Within r2SCAN+rVV10, Sn4As3 in R-3m, rhombohedral is found to have a density of 6.66 g/cm³, an energy above competing phases of -11 meV/atom, a cohesive energy of 3.38 eV/atom and a states at Fermi level of 0.26 per eV per atom.

FeTa2S6 in P-3 was studied in r²SCAN, where its density equals 6.86 g/cm³, its energy above competing phases equals 203 meV/atom and its cohesive energy equals 5.03 eV/atom.

LaMg2RuO6 in R-3, rhombohedral was studied in r2SCAN+rVV10, where its density equals 4.89 g/cm³ and its cohesive energy equals 5.69 eV/atom.

Li3AsSe4 in Pmn21, orthorhombic was studied in r²SCAN, where its density equals 3.55 g/cm³ and its cohesive energy equals 3.05 eV/atom.

Within r²SCAN, YHSe in P-6m2, hexagonal is found to have a density of 5.61 g/cm³.

Within r2SCAN+rVV10, LiAuSe in Cmme (no spin) is found to have a density of 7.38 g/cm³ and a cohesive energy of 3.39 eV/atom.

LiLuSi in P-62m was studied in r²SCAN, where its density equals 6.23 g/cm³, its energy above competing phases equals -60 meV/atom, its cohesive energy equals 4.15 eV/atom and its states at Fermi level equals 0.07 per eV per atom.

PtSnF8 in C2/c, monoclinic was studied in r²SCAN, where its density equals 5.74 g/cm³, its energy above competing phases equals 19 meV/atom and its cohesive energy equals 3.61 eV/atom.

LiCo2Se2 in I4/mmm, tetragonal was studied in r²SCAN, where its density equals 5.22 g/cm³, its energy above competing phases equals 182 meV/atom, its cohesive energy equals 3.65 eV/atom and its states at Fermi level equals 0.38 per eV per atom.

Within r2SCAN+rVV10, RbZnBr3 in Pm-3m is found to have a density of 4.59 g/cm³, an energy above competing phases of 82 meV/atom and a cohesive energy of 2.75 eV/atom.

Within r2SCAN+D4, C2HO2NS2 in P-1, triclinic is found to have a density of 2.05 g/cm³ and an energy above competing phases of 118 meV/atom.

Within GGA-PBE, Lu2Hf2O7 in Cm, monoclinic is found to have a density of 9.70 g/cm³, an energy above competing phases of 53 meV/atom and a cohesive energy of 7.36 eV/atom. Experiment gives Lu2Hf2O7 (defect-fluorite, Fm-3m) a density of 9.95 g/cm³.

Within r²SCAN, KLiSiF6 in P312 is found to have a density of 2.57 g/cm³, an energy above competing phases of 9 meV/atom and a cohesive energy of 4.77 eV/atom.

Hf3GeN in Cmcm was studied in GGA-PBEsol, where its density equals 13.06 g/cm³ and its states at Fermi level equals 0.40 per eV per atom.

Within r²SCAN, CuAl in R3 is found to have a density of 5.64 g/cm³, a cohesive energy of 3.92 eV/atom and a states at Fermi level of 0.16 per eV per atom. In the lab, CuAl (η, C2/m) shows a density of 5.31 g/cm³.

Within r²SCAN, Cs3Cu6O8 in P2/m is found to have a density of 4.86 g/cm³, an energy above competing phases of 75 meV/atom and a cohesive energy of 3.75 eV/atom.

Ba2BeP2 in Ibam, orthorhombic was studied in GGA-PBE, where its density equals 4.27 g/cm³ and its cohesive energy equals 3.80 eV/atom.

Within GGA-PBE, La3Al4B12 in I4/mmm, tetragonal is found to have a density of 4.40 g/cm³, an energy above competing phases of 45 meV/atom, a cohesive energy of 5.80 eV/atom and a states at Fermi level of 0.24 per eV per atom.

Within r²SCAN, BaZn2N2 in I41/amd, tetragonal is found to have a density of 5.37 g/cm³, an energy above competing phases of 57 meV/atom and a cohesive energy of 3.29 eV/atom.

Within GGA-PBEsol, Dy2SiTe in R-3m, rhombohedral is found to have a density of 7.66 g/cm³ and a states at Fermi level of 0.19 per eV per atom.

Within r2SCAN+rVV10, CrPSe3 in R-3, rhombohedral is found to have a density of 4.87 g/cm³, an energy above competing phases of 70 meV/atom, a cohesive energy of 3.48 eV/atom and a states at Fermi level of 0.30 per eV per atom.

SrGe2 in P4332, cubic was studied in r²SCAN, where its density equals 5.02 g/cm³, its cohesive energy equals 3.70 eV/atom and its states at Fermi level equals 0.028 per eV per atom.

Within rev-vdW-DF2, Ti2ZnH2 in I4/mmm is found to have a density of 5.22 g/cm³, an energy above competing phases of 27 meV/atom and a states at Fermi level of 0.66 per eV per atom.

Within GGA-PBE, LaFe3Al in P4/nmm, tetragonal is found to have a density of 6.19 g/cm³, an energy above competing phases of 87 meV/atom, a cohesive energy of 4.56 eV/atom and a states at Fermi level of 0.82 per eV per atom.